Calculated properties

formula  space group  system  theory  remark  result
Ga8Bi3Sb5  P-4  -  r2SCAN+rVV10  -  magnetization M 0.00 μ_B/atom
C2ON2  No. 60  -  DFT-r2SCAN  -  K0 252 GPa
CuMg5O6  No. 12  -  r2SCAN+U  -  calculated minimum direct band gap 2.52 eV
Ga4GeAs3  No. 121  -  DFT-r2SCAN  -  D_calc 5.22 g/cm3; energy above the convex hull of competing phases 66 meV per atom; crystal binding energy relative to isolated atoms 3.25 eV/atom; density of states at the Fermi level 0.34 per eV per atom
CuAl4  P4/nmm  -  r2SCAN, for the best-conducting or the mean polarisation  -  energy of the lowest-lying plasmon mode for the most conducting or the mean polarization 16.15 eV
Re4Si7  No. 116  -  DFT-r2SCAN  -  D_calc 10.36 g/cm3; energy above the convex hull of competing phases 74 meV per atom; crystal binding energy relative to isolated atoms 6.06 eV/atom
SrHgO2  R-3m  -  DFT-r2SCAN  -  D_calc 6.58 g/cm3; energy above the convex hull of competing phases -161 meV per atom; crystal binding energy relative to isolated atoms 3.84 eV/atom
Cu5HgSn2Te4Se4  No. 111  (102) slab  DFT-r2SCAN  -  surface formation energy 0.38 J m⁻²
AlH2SICl2  P21  -  DFT-HSE06  -  calculated minimum direct band gap 5.39 eV
V2WO8  No. 59  -  r2SCAN+rVV10  -  magnetization M 0.00 μ_B/atom
AgAuAs2Te2  No. 2  -  r2SCAN+rVV10  -  heat of formation -0.01 eV/atom
Pt2ThSe4  No. 9  -  r2SCAN+rVV10  -  K0 54 GPa
CaInF3  R-3c  -  DFT-r2SCAN  -  heat of formation -3.15 eV/atom
Ti2GaO  No. 194  -  DFT-r2SCAN  -  heat of formation -1.59 eV/atom
Cs4FeRuO6  No. 5  -  r2SCAN+U  -  K0 46 GPa
TiTaRe2  No. 225  (110) slab  DFT-r2SCAN  -  surface formation energy 3.28 J m⁻²
CaIr4Sn2Sb10  No. 1  -  DFT-r2SCAN  -  volume 24.2 Å3/atom
SnGeSeS  No. 11  -  derived from AMSET without the carriers' screening of phonons (r2SCAN's bands fitted to HSE06's, with spin-orbit coupling), and from the phonons' Boltzmann equation (r2SCAN+rVV10)  -  maximum n-type thermoelectric figure of merit at 900 K (κL scaled from 300 K) 1.54
MgTiSb2O8  No. 65  -  DFT-r2SCAN  -  magnetization M 0.00 μ_B/atom
BeAlB  F-43m  -  r2SCAN+rVV10  -  shear modulus 142 GPa; modulus of elasticity in tension 322 GPa
Li6Al5NbO12  R3m  -  DFT-r2SCAN  -  volume 8.3 Å3/atom
Zn(OH)2·H2O  No. 146  -  DFT-r2SCAN  without LO-TO splitting  highest Γ-point phonon frequency 3722 1/cm
Ni2PtSb  No. 139  -  DFT-r2SCAN  -  heat of formation -0.14 eV/atom
magnesium boronitride  No. 123  -  AMSET without the carriers' screening of phonons (r2SCAN's bands fitted to HSE06's, with spin-orbit coupling)  -  relative contribution of polar optical phonons to electron scattering in the pure crystal at 900 K 97 %; n-type power factor anisotropy at 900 K (AMSET, best-axis peak over worst-axis value at the same doping) 5.6; AMSET power factor at 900 K and optimal electron doping along the most favourable axis 3.5 μW/(cm K²); electron conductivity σn at 900 K (10¹⁹ electrons/cm³, AMSET) 20 S/cm; μe (n = 10¹⁹ cm⁻³, 900 K, AMSET) 13 cm2/V·s